Calculated properties

| crystal | symmetry | case | experimental value | method | result |
|---|---|---|---|---|---|
| InAlB2N4 | P3m1 | - | - | DFT-HSE06 | V/N 9.2 Å³/atom |
| MnCoSn | I4mm | - | - | PBEsol+DMFT | largest paramagnetic-state d-shell local moment at long times 3.231 Bohr magnetons; largest instantaneous d-shell moment m_inst 3.429 Bohr magnetons |
| AlB4N5 | I-4 | uniaxial strain ε = -3% along [001] | - | PET-MAD-S 1.6 (machine-learned potential) | energy relative to the unstrained structure 9.793 meV/atom; uniaxial tensile stress (negative in compression) -15.52 GPa |
| wurtzite ZnSe | P63mc | -2.25% uniaxial strain along [1-100] | unstrained ZnSe (zincblende, F-43m): hole mass = 0.6 m_e (300 K) | DFT-PBEsol | m_h* (harmonic average over directions) 0.264 m_0; energy relative to the unstrained structure 2.750 meV/atom; uniaxial tensile stress (negative in compression) -1.736 GPa |